DFT results

Formula  Space group  Case  Method  Computed smallest direct gap [eV]
ordered InP0.8As0.2(100)  #82  14.0 Å thick film  HLE16  1.432